Simulation summary

Task: estimate the derived from HSE06 and from an estimate of the branch point (r2SCAN) result for Cd1 Ge1 In2 N4 [Pmn21, orthorhombic].
Answer: shifted height of the branch point above the conduction-band bottom 0.54 eV

Q: What does derived from HSE06 and from an estimate of the branch point (r2SCAN+rVV10) give for hexagonal CdS?
A: The shifted height of the branch point above the conduction-band bottom is -0.46 eV.

Task: estimate the derived from HSE06 and from an estimate of the branch point (r2SCAN+rVV10) result for ordered Hg0.5Cd0.5S [Pna21, orthorhombic].
Answer: shifted height of the branch point above the conduction-band bottom 0.04 eV

Q: What does derived from HSE06 and from an estimate of the branch point (r2SCAN) give for Cd2SnGeN4 [I-4]?
A: The shifted height of the branch point above the conduction-band bottom is 0.59 eV.